crystal; system; method; remark; ΔE of ligand uptake [eV]
(100) surface of β-ZrF4; reaction Zr* + F* + Hacnac(g) → Zr(acnac)* + HF(g) (acnac = 4-iminopent-2-en-2-olate) at a top Zr atom (originally bonded to 6 F), surface unit cell of 1.54 nm²; RPBE//r²SCAN+rVV10; not checked against measurements; 0.18
GaF3(01-12) surface at its five-coordinated site; reaction Ga(OiPr)* + F* + iPrOH(g) → Ga(OiPr)2* + HF(g) at a top Ga atom (originally bonded to 5 F), surface unit cell of 2.01 nm²; ωB97M-V//r²SCAN+rVV10; "not checked against measurements; a state may be metastable"; 0.32
F-covered monoclinic ZrO2(-111), 18.0 F atoms/nm²; "reaction ZrCl2* + F* + HCl(g) → ZrCl3* + HF(g) at a top Zr atom (originally bonded to 6 F; already out on the surface, 6.4 Å from its lattice site), with surface reconstruction, 1.33 nm² surface cell"; ωB97M-V//r²SCAN+rVV10; "not checked against measurements; the surface has many rebuilt forms, and lower ones may exist; the surface is metastable, as it has a lower form"; 0.26
(-111) surface of β-ZrF4; reaction Zr(C2H5)2* + F* + C2H6(g) → Zr(C2H5)3* + HF(g) at a top Zr atom (originally bonded to 6 F), surface unit cell of 1.80 nm²; HSE06-D3(BJ)//r²SCAN+rVV10; not checked against measurements; 3.05
6-fold site of α-AlF3(01-12); reaction Al(CH3)2* + F* + Al(CH3)3(g) → Al(CH3)3* + AlF(CH3)2(g) at a top Al atom (originally bonded to 6 F), surface unit cell of 1.92 nm²; HSE06-D3(BJ)//r²SCAN+rVV10; not checked against measurements; 0.55
ScF3(100) surface at its five-coordinated site; reaction Sc* + F* + Htfac(g) → Sc(tfac)* + HF(g) (tfac = trifluoroacetylacetonate) at a top Sc atom (originally bonded to 5 F), surface unit cell of 1.62 nm²; r²SCAN+rVV10; "not checked against measurements; includes a rearrangement of the surface"; -1.10